We ran DD-PBE0 on HSE06 geometries on a Pb-on-Hf substitution in baddeleyite-type HfO2 (charge -1, spin 1/2, about C1 symmetry, nucleus: O with 3 Hf at 2.08 to 2.21 Å and 1 Pb at 2.40 Å, 2.4 Å from the atom with the most spin) (remark: this charge is never the stable one) and found that its ¹⁷O A_iso is -42.3 MHz, its electron–nuclear dipolar coupling constant T for ¹⁷O (A∥ = A_iso + 2T) is -8.59 MHz, its eQV_zz/h at the ¹⁷O nucleus is -1.22 MHz and its site spin magnetisation (Voronoi-cell integration) is 0.060 electrons.